Simulation summary

r2SCAN+rVV10 predicts that C14H12CoN4 [C2/c] has a volume of 11 Å³/atom.
r2SCAN predicts that Sc3Fe2Ge3 [Cmcm] has a volume of 17 Å³/atom.
r2SCAN+rVV10 gives C13H13BrCuN2O2 [P-1] a volume of 10 Å³/atom.
r2SCAN predicts that K2Ca2IrO6 [C2/m] has a volume of 16 Å³/atom.
r2SCAN gives HoNi4Cd [F-43m] a volume of 14 Å³/atom.
r2SCAN gives LuNbOs2 [P4/mmm] a volume of 17 Å³/atom.
r2SCAN gives ScMnPd6 [P4/mmm] a volume of 15 Å³/atom.
r2SCAN+rVV10 gives BaSrCa2Sb2O [I4mm] a volume of 29 Å³/atom.